We ran r2SCAN on tetragonal Ir2NbNi (P4/mmm, No. 123) and found that its net spin moment is 0.17 Bohr magnetons per atom.

When TaMn4Pt (F-43m) is calculated with r2SCAN, the net spin moment is 0.00 Bohr magnetons per atom.

When tetragonal Fe2Ge2Y (I4/mmm, No. 139) is calculated with r2SCAN, the net spin moment is 1.06 Bohr magnetons per atom.

We ran r2SCAN+U+rVV10 on rhombohedral Br8CoLi3Na3 (R-3m, No. 166) and found that its net spin moment is 0.00 Bohr magnetons per atom.

When monoclinic Co2O10P3 (C2/c, No. 15) is calculated with r2SCAN+U, the net spin moment is 0.00 Bohr magnetons per atom.

We ran r2SCAN on PtSc7Cl12 (R-3) and found that its net spin moment is 0.05 Bohr magnetons per atom.

When rhombohedral HgMoO8S2 (R-3, No. 148) is calculated with r2SCAN+U, the net spin moment is 0.00 Bohr magnetons per atom.

When hexagonal Hf2Mn3Ta (P63/mmc, No. 194) is calculated with r2SCAN, the net spin moment is 0.00 Bohr magnetons per atom.

We ran r2SCAN on tetragonal AlNi15Ti4 (P4/mmm, No. 123) and found that its net spin moment is 0.01 Bohr magnetons per atom.

When monoclinic N4ScUZr2 (P2/m, No. 10) is calculated with r2SCAN, the net spin moment is 0.00 Bohr magnetons per atom.

We ran r2SCAN+U+rVV10 on tetragonal Cl6CrIn4 (P4/mnc, No. 128) and found that its net spin moment is 0.00 Bohr magnetons per atom.

When tetragonal SbTi2 (I4/mmm, No. 139) is calculated with r2SCAN, the net spin moment is 0.00 Bohr magnetons per atom.

When rhombohedral AmO4Y (R-3m, No. 166) is calculated with r2SCAN, the net spin moment is 0.67 Bohr magnetons per atom.

When cubic Ac2O7Pu2 (Fd-3m, No. 227) is calculated with r2SCAN, the net spin moment is 0.36 Bohr magnetons per atom.

We ran r2SCAN on TiFe3Co4 (Pmmm) and found that its net spin moment is 1.91 Bohr magnetons per atom.

When TlMnICl2 (P21/m) is calculated with r2SCAN+U+rVV10, the net spin moment is 0.00 Bohr magnetons per atom.

When NiPtIrO6 (P-31c) is calculated with r2SCAN+U, the net spin moment is 0.11 Bohr magnetons per atom.

We ran r2SCAN+U on rhombohedral F6MgMo (R-3, No. 148) and found that its net spin moment is 0.25 Bohr magnetons per atom.

We ran r2SCAN+U on orthorhombic LaO12Sr3Ti4 (Amm2, No. 38) and found that its net spin moment is 0.05 Bohr magnetons per atom.

We ran r2SCAN+rVV10 on KOsP (P4/nmm) and found that its net spin moment is 0.04 Bohr magnetons per atom.

When trigonal AgCl6NaNp (P-31c, No. 163) is calculated with r2SCAN+U, the net spin moment is 0.33 Bohr magnetons per atom.

When CrMn6GaN2 (P4/mmm) is calculated with r2SCAN, the net spin moment is 1.02 Bohr magnetons per atom.

We ran r2SCAN on Ce4PaP5 (I4/m) and found that its net spin moment is 0.00 Bohr magnetons per atom.

When monoclinic FMn6O11 (Cm, No. 8) is calculated with r2SCAN+U, the net spin moment is 0.39 Bohr magnetons per atom.

When cubic Fe3In2La5 (I213, No. 199) is calculated with r2SCAN, the net spin moment is 0.00 Bohr magnetons per atom.

We ran r2SCAN on Cu2O(PO4) (Pnnm) and found that its net spin moment is 0.00 Bohr magnetons per atom.

When orthorhombic CsCuGd2S3Se (Cmcm, No. 63) is calculated with r2SCAN+rVV10, the net spin moment is 0.00 Bohr magnetons per atom.

We ran r2SCAN on rhombohedral LaSc5 (R32, No. 155) and found that its net spin moment is 0.21 Bohr magnetons per atom.

When LaCo2Cu (R-3m) is calculated with r2SCAN, the net spin moment is 0.00 Bohr magnetons per atom.

When monoclinic NpO6Sr2Y (P21/c, No. 14) is calculated with r2SCAN, the net spin moment is 0.00 Bohr magnetons per atom.

We ran r2SCAN+U on rhombohedral CeCl8RbZn2 (R-3, No. 148) and found that its net spin moment is 0.08 Bohr magnetons per atom.

When orthorhombic NiRu3Zr4 (Pmmm, No. 47) is calculated with r2SCAN, the net spin moment is 0.00 Bohr magnetons per atom.